{"compound": "hexagonal-diamond Ge", "space_group": "P63/mmc, no. 194", "system": "boron at a substitutional site, 1 in 48", "method": "DFT-LDA", "remark": "doubtful: it includes the strain energy of another functional's geometry", "energy of substitution [eV]": 0.79}
{"compound": "clinopyroxene MgGeO3", "space_group": "C2/c", "system": "Si substituting for Ge, 1 in 8", "method": "hybrid DFT (HSE06)", "energy of substitution [eV]": -3.43}
{"compound": "ScPt2Ag", "space_group": "I4/mmm, no. 139", "system": "cadmium at the silver position, 1 in 8", "method": "hybrid DFT (HSE06)", "energy of substitution [eV]": -0.50}
{"compound": "tau4-FeAl3Si2", "space_group": "Pbcn, no. 60", "system": "gallium at the aluminum position (10-fold site), 1 in 12", "method": "SevenNet-l3i5 (machine-learned potential)", "energy of substitution [eV]": 0.45}
{"compound": "La5Ni5Cu2", "space_group": "C2/m, no. 12", "system": "yttrium at the lanthanum position (11-fold site), 1 in 15", "method": "DFT (r2SCAN)", "energy of substitution [eV]": -0.21}
{"compound": "Ga3Al2As3Sb2", "space_group": "C2, no. 5", "system": "germanium at the arsenic position (next to 4 Al), 1 in 9", "method": "DFT (r2SCAN)", "remark": "doubtful", "energy of substitution [eV]": 1.71}
{"compound": "Nb3Ru4In", "space_group": "R-3m", "system": "V substituting for Nb (8-fold site), 1 in 12", "method": "DFT (PBEsol)", "energy of substitution [eV]": 0.07}
{"compound": "MgCu2GeTe4", "space_group": "I-42m, no. 121", "system": "cadmium at the copper position, 1 in 8", "method": "hybrid DFT (HSE06)", "energy of substitution [eV]": 0.29}
{"compound": "Ti6IrPd", "space_group": "Pm-3", "system": "Cu substituting for Ir, 1 in 4", "method": "DFT-LDA", "remark": "doubtful: it includes the strain energy of another functional's geometry", "energy of substitution [eV]": 2.01}
{"compound": "InGa2N3", "space_group": "Pmn21, no. 31", "system": "cadmium at the indium position, 1 in 4", "method": "DFT (r2SCAN)", "energy of substitution [eV]": 2.30}
{"compound": "CrRh", "space_group": "P4/mmm, no. 123", "system": "cobalt at the rhodium position, 1 in 16", "method": "LAK", "remark": "doubtful: it includes the strain energy of another functional's geometry", "energy of substitution [eV]": 0.76}
{"compound": "NbCoB2", "space_group": "Pnma, no. 62", "system": "zinc at the cobalt position, 1 in 8", "method": "SevenNet-l3i5 (machine-learned potential)", "energy of substitution [eV]": 1.38}
{"compound": "MgSc2Zr", "space_group": "P4/mmm, no. 123", "system": "titanium at the zirconium position, 1 in 8", "method": "DFT (r2SCAN)", "energy of substitution [eV]": 0.32}
{"compound": "TiW2NbSe8", "space_group": "P-6m2, no. 187", "system": "molybdenum at the tungsten position, 1 in 8", "method": "rVV10", "energy of substitution [eV]": -0.43}
{"compound": "GaSH", "space_group": "P1", "system": "P substituting for S (site 1 of 2), 1 in 8", "method": "r2SCAN+D3(BJ)", "energy of substitution [eV]": 2.20}
{"compound": "NbW2S3Te3", "space_group": "Cm", "system": "Se substituting for S (site 2 of 3), 1 in 9", "method": "PET-OMAD-S (machine-learned potential)", "remark": "doubtful: it includes the strain energy of another functional's geometry", "energy of substitution [eV]": 0.45}
{"compound": "Sr2Au4Ge3Sb", "space_group": "C222, no. 21", "system": "calcium at the strontium position, 1 in 6", "method": "SOGGA", "remark": "doubtful: it includes the strain energy of another functional's geometry", "energy of substitution [eV]": 0.30}
{"compound": "Hf2Ni12P7", "space_group": "P-6, no. 174", "system": "titanium at the hafnium position (15-fold site), 1 in 4", "method": "AM05", "remark": "doubtful: it includes the strain energy of another functional's geometry", "energy of substitution [eV]": 0.48}
{"compound": "defect chalcopyrite ZnGa2Se4", "system": "copper at the zinc position, 1 in 5", "method": "DFT (PBEsol)", "energy of substitution [eV]": 1.52}
{"compound": "HgGa2Po4", "space_group": "I-42m, no. 121", "system": "zinc at the gallium position, 1 in 10", "method": "DFT (r2SCAN)", "energy of substitution [eV]": 0.30}
{"compound": "RhSi3As2", "space_group": "P1, no. 1", "system": "platinum at the rhodium position (site 2 of 2), 1 in 6", "method": "r2SCAN+rVV10", "remark": "doubtful: it includes the strain energy of another functional's geometry", "energy of substitution [eV]": 0.30}
{"compound": "Sn3GeSSe7", "space_group": "Cm, no. 8", "system": "tellurium at the selenium position (site 6 of 7), 1 in 21", "method": "r2SCAN+D3(BJ)-ATM", "energy of substitution [eV]": 0.60}
{"compound": "ordered Ta0.5Nb0.5Ru3", "space_group": "I4/mmm, no. 139", "system": "hafnium at the tantalum position, 1 in 4", "method": "DFT (r2SCAN)", "energy of substitution [eV]": 0.01}
{"compound": "Mg2Sc3Pt3", "space_group": "P63/mcm, no. 193", "system": "iridium at the platinum position, 1 in 12", "method": "DFT (r2SCAN)", "energy of substitution [eV]": 0.75}
{"compound": "zinc-blende HgSe", "system": "phosphorus at the selenium position, 1 in 27", "method": "DFT (PBEsol)", "energy of substitution [eV]": 1.08}
{"compound": "Cu3Au-type Pt3Sn", "system": "aluminum at the platinum position, 1 in 24", "method": "DFT (r2SCAN)", "energy of substitution [eV]": -0.51}
{"compound": "B5N4P", "space_group": "Imm2", "system": "Si substituting for N (site 2 of 2), 1 in 20", "method": "DFT (PBEsol)", "energy of substitution [eV]": 7.37}
{"compound": "Sc4AgZn2In", "space_group": "R-3m, no. 166", "system": "gallium at the zinc position, 1 in 8", "method": "hybrid DFT (HSE06)", "remark": "doubtful: it includes the strain energy of another functional's geometry", "energy of substitution [eV]": -0.51}
{"compound": "stannite Cu2HgSiTe4", "space_group": "I-42m, no. 121", "system": "platinum at the copper position, 1 in 8", "method": "PET-OMAD-S+D3(BJ) (machine-learned potential)", "energy of substitution [eV]": 0.62}
{"compound": "Mn3Fe2Ge3", "space_group": "P63/mcm, no. 193", "system": "osmium at the iron position, 1 in 8", "method": "MS-B86bl", "remark": "doubtful: it includes the strain energy of another functional's geometry", "energy of substitution [eV]": 0.66}
{"compound": "InGeO3", "space_group": "P-31m, no. 162", "system": "antimony at the germanium position, 1 in 6", "method": "MACE-MPA-0 (machine-learned potential)", "energy of substitution [eV]": 0.52}
{"compound": "Sr2Pt3Zn4In", "space_group": "C222, no. 21", "system": "cadmium at the zinc position (site 1 of 3), 1 in 12", "method": "DFT (r2SCAN)", "energy of substitution [eV]": 0.39}